Calculated properties

Al3Sc5N8 (Pm, no. 6), Pm ordering, 33% unlike pairs | optB88-vdW (remark: doubtful: it includes the strain energy of another functional's geometry) | E_f -1.87 eV atom⁻¹
NbInSr2O6 (P4/mmm, no. 123) | SevenNet-l3i5 (machine-learned potential) | E_f -2.48 eV atom⁻¹
IrRuGe (P63/mmc, no. 194) | PET-MAD-S 1.6 (machine-learned potential) | E_f 0.09 eV atom⁻¹
SmFe4P12 (Im-3) | PBE | E_f -0.62 eV atom⁻¹
Pd2NiGa (Pmm2) | PBEsol | E_f -0.32 eV atom⁻¹
Al3InC3 (P-6m2, no. 187) | PBEsol | E_f 0.32 eV atom⁻¹
GaInBi2O6 (P-6m2, no. 187) | PBEsol | E_f -1.47 eV atom⁻¹
Al2InGaO6 (P-6m2) | PBEsol | E_f -2.11 eV atom⁻¹
NbTaLiNaO6 (R3, no. 146) | PBEsol | E_f -2.68 eV atom⁻¹
Fe4Se3Te (Pmm2, no. 25) | AM05 (remark: doubtful: it includes the strain energy of another functional's geometry) | E_f -0.03 eV atom⁻¹
NiAuCaP2 (I-4m2, no. 119) | r2SCAN (remark: doubtful: it includes the strain energy of another functional's geometry) | E_f -0.59 eV atom⁻¹
Hf4S5Te3 (Pm, no. 6) | SevenNet-0 (machine-learned potential) (remark: doubtful: it includes the strain energy of another functional's geometry) | E_f -1.30 eV atom⁻¹
wurtzite ZnSe (P63mc, no. 186) | r2SCAN+D3(BJ) | E_f -0.82 eV atom⁻¹ [experimental value: ZnSe (F-43m): formation enthalpy = -164.54 kJ/mol (298 K)]
Mn2PI (P3m1, no. 156) | r2SCAN (remark: doubtful: it includes the strain energy of another functional's geometry) | E_f -0.40 eV atom⁻¹
W2MoO9 (Cmmm) | PW91 | E_f -2.11 eV atom⁻¹
AlInO3 (C2/m, no. 12) | WC (remark: doubtful: it includes the strain energy of another functional's geometry) | E_f -2.30 eV atom⁻¹
NbTaN (Cm, no. 8) | PET-OMAD-S (machine-learned potential) | E_f -1.08 eV atom⁻¹
ZrHfSe4 (Cmmm, no. 65) | PET-OMAD-S (machine-learned potential) | E_f -1.19 eV atom⁻¹
VNb2Si6 (C222, no. 21) | r2SCAN | E_f -0.49 eV atom⁻¹
YScFe4 (F-43m) | revPBE (remark: doubtful: it includes the strain energy of another functional's geometry) | E_f -0.12 eV atom⁻¹
L11 CuNi (R-3m, no. 166) | PET-OMat-S (machine-learned potential) | E_f 0.01 eV atom⁻¹
SrPbTiSnO6 (Pmm2) | MACE-MPA-0 (machine-learned potential) | E_f -2.41 eV atom⁻¹
Ti3SiC4 (P-43m, no. 215) | SCAN (remark: doubtful: it includes the strain energy of another functional's geometry) | E_f -0.20 eV atom⁻¹
CdLa2S4 (I-42d, no. 122) | PET-OMAD-S (machine-learned potential) | E_f -1.54 eV atom⁻¹